{"formula": "an O vacancy with added F near the interface of amorphous HfO2 on amorphous InGaZn4O7", "case": "0.2 Å into the amorphous HfO2 from interface 1", "xc": "DFT-r2SCAN", "remark": "one site in one model; shallow levels aren't counted", "lowest-formation-energy charge state across the whole amorphous InGaZn4O7 band gap [e]": 1}
{"formula": "gaseous In(NH2)3", "case": "name: triamidoindium", "xc": "binary-encounter-Bethe (BEB) theory on Hartree-Fock orbitals with an ωB97M-V threshold", "remark": "not checked against measurements", "maximum total EI cross section [Å²]": 12.0, "electron energy at the ionization cross section maximum [eV]": 80}
{"formula": "pristine W(110)", "case": "trichloro(cyclopentadienyl)hafnium adsorbed, cell footprint 1.13 nm², gas pressure set to 10 Pa", "xc": "transition-state theory on optB88-vdW//r²SCAN+rVV10", "remark": "not checked against measurements; the adsorbed molecule has a nearly broken bond", "log10 θeq of the intact molecule at 250 °C, neglecting reactions": 0.0}
{"formula": "gaseous Ti(C5Me5)(OMe)3", "case": "name: trimethoxo(pentamethylcyclopentadienyl)titanium", "xc": "ωB97M-V//ωB97X-D3(BJ)", "Ti 3d character of the added electron's orbital in the geometry-optimised anion [%]": 80, "C 2p character of the added electron's orbital in the geometry-optimised anion [%]": 7, "O 2p character of the added electron's orbital in the geometry-optimised anion [%]": 5, "portion of the geometry-optimised anion's extra-electron orbital falling outside the shells occupied in the free atoms [%]": 5, "r_rms (added-electron orbital, anion at its optimized geometry) [angstrom]": 1.3}